First-principles data

compound & space group & method & effective mass of electrons [m0] \\
\hline
Mg2Sn2Se3Te & Cm & MS0 & 0.28 \\